DFT results

Mn4BC (I422, No. 97); MS-B86bl; calculated band gap 0.00 eV
LaZnPN (R3m, No. 160); HSE06; calculated band gap 0.00 eV
Mg3ZnO4 (C2/m, No. 12); DD-r2SCANH; calculated band gap 6.66 eV
YHfIr2 (P4/mmm, No. 123); HSE06; calculated band gap 0.00 eV